Simulation summary

cubic TaMnCoAl (F-43m), CB electrons
functional: HSE06+SOC
Seebeck coefficient (1e+18 cm⁻³ doping, 600 K): -780 uV/K
Seebeck coefficient (1e+19 cm⁻³ doping, 600 K): -582 uV/K
Seebeck coefficient (1e+20 cm⁻³ doping, 600 K): -388 uV/K
Seebeck coefficient (1e+21 cm⁻³ doping, 600 K): -220 uV/K